Simulation summary

Crystal; Case; Functional; Effective coordination number of Sr; Average bond length l_av of Sr [Å]; Effective coordination number of Hf; Average bond length l_av of Hf [Å]; Effective coordination number of Zr; Average bond length l_av of Zr [Å]
antipolar orthorhombic (Pbca) Hf₀.₅Zr₀.₅O₂ doped with 6.25 cat.% Sr, charge-compensated by oxygen vacancies on 3.12% of the O sites; in-plane lattice fixed to the polar phase's (001) plane at 0% biaxial strain, most stable orientation of this phase, one Hf₁₅Zr₁₅Sr₂O₆₂ special quasirandom structure; r2SCAN+rVV10; 6.1; 2.467; 6.6; 2.127; 6.5; 2.145
monoclinic Hf₀.₅Zr₀.₅O₂, space group P21/c, with Sr on 6.25% and W on 6.25% of cation sites; unstressed, disorder represented by a single Hf₁₄Zr₁₄Sr₂W₂O₆₄ quasirandom cell; r2SCAN+rVV10; 6.7; 2.371; 6.6; 2.126; 6.6; 2.140